{"compound": "BiAlO3", "space_group": "R-3", "system": "(0001) face", "method": "r2SCAN+D4", "ionization potential [eV]": 4.7}
{"compound": "K2NiF4-type Ca2SiO4", "space_group": "I4/mmm", "system": "(001) face", "method": "DFT-r2SCAN", "ionization potential [eV]": 4.1}
{"compound": "MgBeC", "space_group": "P4/nmm", "system": "(001) surface", "method": "DFT-r2SCAN", "ionization potential [eV]": 2.2}
{"compound": "BeInF3", "space_group": "Pbca", "system": "(100) face", "method": "r2SCAN+rVV10", "ionization potential [eV]": 4.2}